Calculated properties

Mg8Si7PoF48 (R-3) was studied in r2SCAN, where its formation energy equals -3.51 eV/atom.
Within r2SCAN+rVV10, BaLuYSn2Se (I-4m2, tetragonal) is found to have a formation energy of -1.26 eV/atom.
Ac2MgGeO6 (C2/m, monoclinic) was studied in HSE06, where its formation energy equals -2.94 eV/atom.
Within r2SCAN, LaTa3O9 (Pnma, orthorhombic) is found to have a formation energy of -3.31 eV/atom.